Computed values

C10H10O4 (No. 2) / r2SCAN+rVV10 shifted to the HSE06 gap / principal refractive index at 589 nm (29° from a) 1.76 / refractive index (589 nm, 6° from c) 2.11 / refractive index n at 19° from [010] (λ = 589 nm) 2.30